1. ZrPt6Si4 (P-6m2, No. 187), on the lattice of ZrNi6Si4: HSE06 hybrid DFT calculated band gap E_g 0.0 eV
2. titanium monoarsenide (P-6m2, No. 187), -1% biaxial strain in the (0001) plane: r2SCAN meta-GGA density of states N(E) averaged over approximately E_F ± 0.2 eV 0.309 states/eV per atom, average band velocity magnitude at E_F 3.697 10⁵ m/s, degree of spin polarisation around E_F 13.67 %, maximum atom-resolved spin moment 0.687 μB, strain energy 1.940 meV atom⁻¹, ⟨σ_∥⟩ (tension positive) -1.857 GPa
3. LiZn2InO4 (I-42m): optB88-vdW lowest zone-center optical phonon frequency (negative if imaginary) 127.2 1/cm
4. Mg3Ca (Pm-3m, No. 221), on the lattice of Mg3Y: DFT (PBEsol) (remark: doubtful) average band velocity magnitude at E_F 7.032 10⁵ m/s